crystal	space group	case	functional	result
Heusler ZrRu$_{2}$Sn	-	-	WC	volume 16.4 A^3/atom
monoclinic Sn$_{4}$Se$_{3}$SC$_{4}$N$_{4}$F$_{4}$	Pm, monoclinic	+0.75% biaxial strain in the (001) plane	rev-vdW-DF2	strain energy per atom 0.191 meV/atom; average in-plane stress (tensile positive) 0.272 GPa